We ran r²SCAN on interstitial O near the interface of amorphous HfO2 on amorphous In2O3 (2.5 Å into the amorphous HfO2 from interface 1, bonded to 2 Hf + 1 O at charge +2, bonded to 3 Hf at charge -2) (remark: one site in one model; a metastable level in HSE06; its depth differs with its charge; the same calculation in HSE06 missed its lab check) and found that its E(+2/+1) − EV, with EV of amorphous In2O3 is 0.52 eV.